Calculated properties

1. bulk tetragonal (P42/nmc) HfO2, clamped to the polar phase's lattice in its (100) plane, pseudocubic indices, fourfold axis in the plane along the polar phase's long axis: PBEsol on r²SCAN+rVV10 geometries (remark: not checked against measurements) energy relative to the polar phase at that lattice 83 meV per formula unit
2. bulk tetragonal (P42/nmc) ZrO2, clamped to the polar phase's lattice in its (100) plane, pseudocubic indices, fourfold axis in the plane along the polar phase's long axis: RPBE on r²SCAN+rVV10 geometries (remark: not checked against measurements) energy relative to the polar phase at that lattice 43 meV per formula unit